Simulation summary

Task: estimate the rev-vdW-DF2 result for the reaction Ru(PF3)* → Ru* + PF3* on Ru/Si-terminated CsCl-type RuSi(110) (remark: this method puts whole depositions too far uphill).
Answer: ΔE of reaction with adsorbates at infinite separation 0.12 eV

Task: estimate the LAK on r2SCAN geometries result for an O atom (bonded to 3 In and 1 Zn; 3.52 Å from the defect) at interstitial H (charge -1; as H on metal; nearest metals In at 1.8 Å, Zn at 1.8 Å, In at 3.0 Å, Zn at 3.1 Å and Zn at 3.2 Å) in In-Ga-Zn oxide (amorphous, 2:1:2 metal atomic ratio) (remark: such values missed their lab check; a learned potential made the glass; usually not the lowest form at this charge).
Answer: ¹⁷O quadrupolar coupling constant C_Q 3.58 MHz

Q: What does PBE0-D3(BJ)//ωB97X-D3(BJ) give for the gas-phase dissociation Al(OMe) → Al + OCH3 (remark: not checked against measurements)?
A: The 0 K bond dissociation energy is 4.79 eV.

Task: estimate the ωB97M-V/SMD//B3LYP-D4 result for the first transition state for hydrolysis of the In-P bond of the InP cluster model In(OH)$_2$(H$_2$O)-PH$_2$ in aqueous solution (3 further explicit waters, in pure water, hydrolysis; at this point: H transfer).
Answer: Wiberg bond order between the central In and the leaving P 0.69, partial charge on the central In from IAO population analysis 1.45 e and partial charge on the leaving phosphorus from intrinsic atomic orbital analysis -0.05 e